HISS predicts that substitutional Cl at the O site in low-density amorphous InGaZnO4 (ρ = 5.24 g/cm³) (averaged over sites) (remark: a learned potential made the glass; not checked against measurements; some of its traps are shallow in r2SCAN, and may ionise in a larger cell) has a charge-state transition level (-1/+1) under the CBM of -0.29 eV. HSE gives an O vacancy in amorphous In2O3 (in cells of 150 atoms) (averaged over sites) (remark: a learned potential made the glass; not checked against measurements; the RPA puts such levels lower in energy; leaves out sites that trap nothing, so probably too deep for the whole film; some of its traps are shallow in r2SCAN, and may ionise in a larger cell) a charge-state transition level (0/+2) under the CBM of -0.99 eV and an energy separation E_C − E_T for the +2/0 transition, each charge state having made any downhill hop of -1.11 eV. r²SCAN predicts that substitutional N on the O site in amorphous Ga-Zn-O (Ga:Zn = 1:5) (O site, first-shell Zn at 1.85, 1.94, 2.02 and 2.44 Å in the undefected cell) (remark: a learned potential made the glass; not checked against measurements, and a related check on crystals missed; the RPA puts such levels lower in energy; one site in one model; includes a lasting rearrangement of the glass) has a charge-state transition level (-1/+1) under the CBM of 0.59 eV. DD-PBE0 predicts that interstitial O in amorphous In-Zn oxide (In:Zn = 5:1) (at a site where it rests at charge 0 as a peroxide ion, with O bonded to Zn at 2.02 Å, Zn at 2.04 Å, In at 2.26 Å, and O bonded to In at 2.14 Å, In at 2.15 Å) (remark: a learned potential made the glass; not checked against measurements, and a related check on crystals missed; one site in one model; includes a lasting rearrangement of the glass) has a charge-state transition level (-2/0) under the CBM of 0.80 eV and a charge-state transition level (-2/0) referenced to the VBM of 1.74 eV. HSE06 (relaxed in HSE06) predicts that F on O's site in amorphous In-Ga-Zn oxide (In:Ga:Zn = 3:2:1) (at an O site originally bonded to Ga at 1.87 Å, Zn at 2.04 Å, Zn at 2.09 Å, In at 2.10 Å) (remark: a learned potential made the glass; not checked against measurements; one site in one model; one of its charges may have a lower form; includes a lasting rearrangement of the glass) has a charge-state transition level (-1/+1) under the CBM of -1.07 eV. DD-PBE0 predicts that self-trapped holes (a peroxide at charge +2) in amorphous In-Ga-Zn oxide (In:Ga:Zn = 2:3:1) (on atoms up to a few Å from a valence-band-edge O atom initially bound to Ga at 1.86 Å, Zn at 1.88 Å and In at 2.06 Å) (remark: a learned potential made the glass; not checked against measurements, and a related check on crystals missed; one site in one model) has a charge-state transition level (0/+2) under the CBM of 2.13 eV and a charge-state transition level (0/+2) referenced to the VBM of 1.49 eV. HSE gives missing oxygen atom in amorphous In-Ga-Zn oxide with In, Ga and Zn in the atomic ratio 3:1:2 (site-averaged, N = 3, O-site neighbors: 1 In, 1 Ga, 2 Zn) (remark: a learned potential made the glass; not checked against measurements; the RPA puts such levels lower in energy; leaves out sites that trap nothing; some of its traps are shallow in r2SCAN, and may ionise in a larger cell) an energy separation E_C − E_T for the +2/0 transition, each charge state having made any downhill hop of -0.30 eV. HSE06 (relaxed in HSE06) gives interstitial O in a non-crystalline In-Ga-Zn mixed oxide (In:Ga:Zn = 1:1:2 by moles of metal) (at a site where it rests at charge 0 as a peroxide ion, with O bonded to Zn at 1.97 Å, In at 2.17 Å, and O bonded to Zn at 2.06 Å, Zn at 2.06 Å, Zn at 2.41 Å) (remark: a learned potential made the glass; not checked against measurements, and a related check on crystals missed; one site in one model) a charge-state transition level (-1/0) under the CBM of 0.33 eV, a charge-state transition level (-2/-1) under the CBM of 1.32 eV, a charge-state transition level (-2/0) referenced to the VBM of 1.77 eV, a charge-state transition level (-1/0) referenced to the VBM of 2.27 eV and a charge-state transition level (-2/-1) referenced to the VBM of 1.28 eV. HSE gives boron on the barium site in rhombohedral TiBaO3 (remark: not converged with the cell's size; the host's gap is unsure; this method missed its lab check) a charge-state transition level (0/+1) under the CBM of 0.73 eV. r²SCAN predicts that interstitial H in amorphous In-Hf-Zn oxide (In:Hf:Zn = 3:1:2) (mean over samples) (remark: a learned potential made the glass; not checked against measurements; the RPA puts such levels lower in energy) has a (+1/-1) transition level below the conduction band minimum (most stable site for each charge state, hydride only for charge -1) of -0.78 eV. HISS predicts that interstitial hydrogen in amorphous SnO2 (average over samples) (remark: a learned potential made the glass; not checked against measurements) has a (+1/-1) transition level below the conduction band minimum (most stable site for each charge state, hydride only for charge -1) of -0.93 eV. DD-RSH-CAM gives interstitial P in ScAl7N8 in Cm (an ordered alloy) (remark: a lower state may be missing; the guest may have taken a host atom's site; not converged with the cell's size; a charge may not be stable; this method missed its lab check) a charge-state transition level (-3/-1) under the CBM of 0.30 eV. r²SCAN predicts that interstitial O in a non-crystalline In-Ga-Zn mixed oxide (In:Ga:Zn = 5:1:3 by moles of metal) (site whose relaxed q = 0 state is a peroxy group, bonds in Å: first O to Zn 1.97 and In 2.35, second O to In 2.11 and 2.16) (remark: a learned potential made the glass; not checked against measurements, and a related check on crystals missed; the RPA puts such levels lower in energy; one site in one model) has a charge-state transition level (-2/0) under the CBM of 0.59 eV. HISS predicts that a-In-Hf-O (In:Hf = 5:1) containing an H_i defect (N = 155 atoms, sample 5) (remark: a learned potential made the glass; not checked against measurements) has a (+1/-1) transition level below the conduction band minimum (most stable site for each charge state, hydride only for charge -1) of -0.50 eV and an energy of the conduction band minimum relative to the (+1/-1) transition level, between each charge state's most favourable site of -0.35 eV. HISS predicts that substitutional N on the O site in amorphous In-Ga-O (In:Ga = 1:5) (O site, first coordination shell in the undefected structure: 2 Ga (1.86, 1.89 Å) + 1 In (2.08 Å)) (remark: a learned potential made the glass; not checked against measurements, and a related check on crystals missed; one site in one model; includes a lasting rearrangement of the glass) has a charge-state transition level (-1/+1) under the CBM of 2.24 eV and a charge-state transition level (-1/+1) referenced to the VBM of 2.02 eV. r²SCAN predicts that interstitial O in a non-crystalline In-Ga-Zn mixed oxide (In:Ga:Zn = 1:3:2 by moles of metal) (where the defect of charge 0 is a peroxide species, each O coordinated to Ga and Zn, the first at 1.92 and 2.12 Å, the second at 1.89 and 2.00 Å, respectively) (remark: a learned potential made the glass; not checked against measurements, and a related check on crystals missed; a single hole may be bound too weakly; one site in one model; includes a lasting rearrangement of the glass) has a charge-state transition level (-2/-1) under the CBM of 1.25 eV and a charge-state transition level (-2/-1) referenced to the VBM of 0.38 eV. HSE predicts that silicon at a substitutional site in trigonal Te (remark: an unsure finite-size correction; not converged with the cell's size; spin-orbit coupling matters here, and is left out; this method missed its lab check) has a charge-state transition level (-2/0) under the CBM of 0.52 eV. HSE06 (relaxed in HSE06) predicts that a-In-Zn-O (In:Zn = 2:1) containing an O_i defect (at a site where it rests at charge 0 as a peroxide ion, with O bonded to In at 2.16 Å, In at 2.36 Å, In at 2.43 Å, In at 2.57 Å, and O bonded to In at 2.20 Å, In at 2.31 Å) (remark: a learned potential made the glass; not checked against measurements, and a related check on crystals missed; one site in one model; includes a lasting rearrangement of the glass; a lower form of another sort isn't counted) has a charge-state transition level (-1/0) under the CBM of 0.14 eV and a charge-state transition level (-1/0) referenced to the VBM of 1.85 eV. HSE gives substitutional F on the O site in amorphous In-Ga-O (In:Ga = 1:1) (mean of 3 sites, coordination of the replaced O: 2 In + 1 Ga) (remark: a learned potential made the glass; not checked against measurements; some sites trap no further electrons; some of its traps are shallow in r2SCAN, and may ionise in a larger cell) a charge-state transition level (-1/+1) under the CBM of -0.66 eV. HSE06 (relaxed in HSE06) gives interstitial O in amorphous In-Ga-Zn oxide (In:Ga:Zn = 2:1:2) (at a site where it rests at charge 0 as a peroxide ion, with O bonded to Zn at 1.99 Å, Zn at 2.05 Å, and O bonded to Ga at 2.10 Å, In at 2.24 Å, Zn at 2.25 Å) (remark: a learned potential made the glass; not checked against measurements, and a related check on crystals missed; the RPA puts such levels lower in energy; one site in one model) a charge-state transition level (-2/0) under the CBM of 0.88 eV. HSE predicts that interstitial H in a non-crystalline In-Al-Zn mixed oxide (In:Al:Zn = 3:1:2 by moles of metal) (averaged over sites) (remark: a learned potential made the glass; not checked against measurements; the RPA puts such levels lower in energy) has an energy below the CB edge at which the +1 and -1 charge states have equal formation energies (only the hydride counted for -1) of -0.91 eV. HSE predicts that interstitial Si in 3R-MoS2 in R3m (remark: a lower state may be missing; this method missed its lab check) has a charge-state transition level (0/+2) under the CBM of 0.28 eV.